DFT results

Within SG4, As substituting for In (As<sub>In</sub>) in L12 Ag<sub>3</sub>In (1-in-8 replacement) is found to have a density of states within about 0.4 eV of the Fermi level of 0.328 states/eV per atom.
A neutral vacant Cr site (Va<sub>Cr</sub>) (site 2 of 4) in Zr<sub>3</sub>Cr<sub>8</sub>Al [P3m1] (36-atom simulation cell) was studied in DFT-HSE06, where its density of states within about 0.4 eV of the Fermi level equals 0.685 states/eV per atom.
Fe substituting for Pt in Hf2PtGe2 [C2/m] (25% Fe) was studied in rev-vdW-DF2, where its density of states within about 0.4 eV of the Fermi level equals 0.479 states/eV per atom.
Within HSEsol, ordered Hf<sub>0.5</sub>Ti<sub>0.5</sub>MoN<sub>2</sub> [C2/m] is found to have a density of states within about 0.4 eV of the Fermi level of 0.303 states/eV per atom.